Crystal, System, Functional, Remark, Result
the reaction IrCl(CO)3* + AlCl3* → Ir(CO)3* + AlCl4* on Al/Ir-terminated IrAl(110), -, optB88-vdW//rev-vdW-DF2, this method puts whole depositions too far uphill, ΔE_rxn (species adsorbed separately) -0.12 eV
a-TiO2 slab with 4.1 surface OH per nm², "reaction Ru(EtCp)(NC4H4) → RuC11H13N(H)* (in which the surface's O-H bond parts, with what it took from the surface in brackets; Ru(EtCp)(NC4H4) = (ethylcyclopentadienyl)(pyrrolyl)ruthenium), 1.46 nm² cell", HSE06-D3(BJ)//r2SCAN+rVV10, not checked against measurements; one patch of a glass that a learned potential made, ΔEr for forming the adsorbed products from the non-interacting reactants -1.98 eV
CH3OH_ads → CH2OH_ads + H_ads on silicon-terminated tetragonal WSi2(112), -, r2SCAN+rVV10//rev-vdW-DF2, not checked against measurements, ΔE_rxn (species adsorbed separately) -0.48 eV
Mo(110) with a terrace Cl density of 5.4 per nm², "etch step *MoCl2 + *Cl → MoCl3(g) (the Mo is an adatom, and takes Cl from the terrace), 1.12 nm² cell", r2SCAN+rVV10, not checked against measurements, ΔEr to the lowest-energy adsorbed product found 0.42 eV
(100) silicon with a 2×1 dimer reconstruction and every dimer atom singly F-terminated, "etch step (*Si)CF3 → *SiF + CF2(g) (CF2 leaving; once the site has reacted with 2 F2; C in place of the reacting Si atom), 1.18 nm² cell", HSE06-D3(BJ)//r2SCAN+rVV10 with a ωB97M-V cluster correction, not checked against measurements; may include the relief of strain in an etched pit; other bonds change too, "reaction energy (to the adsorbed products, before desorption) 0.70 eV"
hydrogen-transfer step HCOOH* + Me-amd* → HCOO* + HMe-amd* over Ru(0001), "HMe-amd: N,N'-dimethylacetamidine, Me-amd: N,N'-dimethylacetamidinate", RPBE//rev-vdW-DF2, not checked against measurements, ΔE_rxn (species adsorbed separately) -0.43 eV
*SiHOH → *SiOH + *H on Mo3Si(110) (Si-terminated), -, rev-vdW-DF2, not checked against measurements, ΔE_rxn (species adsorbed separately) 0.28 eV
the reaction hfac* + HCOOH* → Hhfac* + HCOO* on Ir(111), "Hhfac: hexafluoroacetylacetone (enol), hfac: hexafluoroacetylacetonate", RPBE//rev-vdW-DF2, not checked against measurements, ΔE_rxn (species adsorbed separately) -0.51 eV
reaction SiF* → F* + Si* on Ru/Si-terminated CsCl-type RuSi(110), -, r2SCAN+rVV10//rev-vdW-DF2, not checked against measurements, ΔE_rxn (species adsorbed separately) 1.11 eV
"hydroxylated monoclinic HfO2(-111) surface with terminal and bridging OH densities of 2.3 and 2.3 nm⁻², respectively", "reaction O-H* + (O)2Hf(NMe2)2* → (O)3Hf(NMe2)* + HNMe2 (later ligand exchange; following O-H* + Hf(NMe2)4 → O-Hf(NMe2)3* + HNMe2 and then O-H* + O-Hf(NMe2)3* → (O)2Hf(NMe2)2* + HNMe2; the grafted Hf is bonded to four O of the surface), 1.31 nm² cell", ωB97M-V//r2SCAN+rVV10, not checked against measurements; may be largely strain; the initial surface has a lower form, "energy change of reaction, final state = separated products 1.88 eV; reaction energy ΔE before by-product desorption, products adsorbed 0.05 eV"
a-Ta2O5 slab with 4.7 surface OH per nm², "reaction O-H* + HfCp(NMe2)3 → O-Hf(C5H5)(NMe2)2* + HNMe2 (HfCp(NMe2)3 = (cyclopentadienyl)tris(dimethylamido)hafnium), 1.27 nm² cell", rev-vdW-DF2//r2SCAN+rVV10, not checked against measurements; one patch of a glass that a learned potential made; the slab has a lower form, "ΔEr for forming the adsorbed products from the non-interacting reactants -2.45 eV; reaction energy including product desorption, relative to the separated reactants -1.63 eV; energy of the separated products relative to the separated reactants, with surface annealing -1.71 eV; gaseous product desorption energy 0.82 eV"
reaction of adsorbed Ti(CH3)2Cl2 with adsorbed H to form adsorbed Ti(CH3)Cl2 and adsorbed CH4 on the Al-terminated (110) facet of Al3Ti, -, optB88-vdW//rev-vdW-DF2, this method puts whole depositions too far uphill, ΔE_rxn (species adsorbed separately) -0.20 eV
*SiH3SiH → *SiH3 + *SiH on the Si-terminated (111) facet of C54-TiSi2, -, RPBE//rev-vdW-DF2, not checked against measurements, ΔE_rxn (species adsorbed separately) 0.14 eV
"W (110), bare", "reaction HfI4 → HfI3* + I* at a full inhibitor layer of (dimethylamino)trimethylsilane (bound by SiMe3(NMe2) → SiC5H14N* + ½ H2; 2.0 per nm²), 1.48 nm² cell", rev-vdW-DF2//r2SCAN+rVV10, "not checked against measurements; the inhibitors move aside, over an unknown barrier", ΔEr for forming the adsorbed products from the non-interacting reactants -1.56 eV
dissociation of adsorbed Nb(CO)2 into adsorbed Nb(CO) and CO on the Si-terminated NbSi2(10-12) surface, -, optB88-vdW//rev-vdW-DF2, this method puts whole depositions too far uphill; the surface itself rearranges, ΔE_rxn (species adsorbed separately) -0.11 eV
low-cristobalite SiO2(101) carrying 4.9 single silanol (≡Si–OH) sites per nm², "etch step (*CH2)SiF2(CH3) + HF(g) + NH3(g) → *CH3 + NH3(g) + SiF3(CH3)(g) (HF breaking the last Si-C back bond, with NH3 as the proton's relay), 1.63 nm² cell", rev-vdW-DF2//r2SCAN+rVV10, not checked against measurements, energy of reaction for infinitely separated reactants and products -1.10 eV; ΔE (separated reactants → adsorbed products) -2.04 eV; energy cost of releasing both volatile products from the surface into the gas phase 0.94 eV